Calculated properties

- Y₄C₃ (No. 220): mTASK hole mass (harmonic mean over directions) 0.257 m_e
- Zr₄PdPtNi₂Si₄ (No. 6): DFT-PBEsol hole mass (harmonic mean over directions) 0.878 m_e
- HfZrGe2O8 (C2/m): DFT-PBEsol hole mass (harmonic mean over directions) 1.670 m_e, shear modulus (Hill average) 111.3 GPa, Young's modulus (Hill average) 286.3 GPa, Poisson's ratio (Hill average) 0.286, longitudinal speed of sound in a polycrystal 7.383 km/s
- Sr3MgFe2O9 (P-3m1), -4.5% biaxial strain in the (0001) plane, other dimensions held: LAK hole mass (harmonic mean over directions) 1.162 m_e, largest spin moment on one atom 2.508 μB
- Mg₂SbAs₃ (No. 36), under 1 GPa: DFT-PBEsol hole mass (harmonic mean over directions) 0.262 m_e
- CsBaP (No. 216): WC hole mass (harmonic mean over directions) 0.975 m_e, median energy of the optical transitions 3.027 eV
- Mg2Al2Se5 (P-3m1), +4.5% shear strain between [1-100] and [0001]: DFT (r2SCAN) hole mass (harmonic mean over directions) 0.700 m_e
- Ca₂Cu₂ZnO₂S₂ (No. 139): DFT-PBEsol hole mass (harmonic mean over directions) 0.693 m_e
- RbHgTlCl₆ (No. 149): TASK (remark: doubtful) hole mass (harmonic mean over directions) 5.498 m_e
- InSiO₃ (No. 162): DFT (r2SCAN) hole mass (harmonic mean over directions) 1.026 m_e, shear modulus (Hill average) 59.65 GPa, Young's modulus (Hill average) 155.7 GPa, elastic constant C11 255.6 GPa, elastic constant C12 101.7 GPa
- C16H20S2 (P-1): r²SCAN+D3(BJ) (remark: doubtful) hole mass (harmonic mean over directions) 3.170 m_e
- Ga5Al3As8 (R3m), -1% uniaxial strain along [11-20]: DFT-PBEsol hole mass (harmonic mean over directions) 0.131 m_e, energy relative to the unstrained cell 0.843 meV/atom, uniaxial stress, positive in tension -1.126 GPa
- Cs₃TeO₄F (No. 140): MVS (remark: doubtful) hole mass (harmonic mean over directions) 2.576 m_e
- RbMg₄Sb₃ (No. 123), uniaxially strained by +0.5% along [001]: mTASK hole mass (harmonic mean over directions) 0.590 m_e
- MgInAlSe4 (I-4): DFT-PBEsol (remark: doubtful) hole mass (harmonic mean over directions) 1.319 m_e
- H₄MnO₂Cl₂ (No. 12): LDA+U (remark: not the ground state) hole mass (harmonic mean over directions) 1.327 m_e, largest spin moment on one atom 4.513 μB